Crystal, Theory, Directionally averaged hole effective mass (harmonic mean) [m_0]
beta-NaS, PBE+D3(BJ), 0.925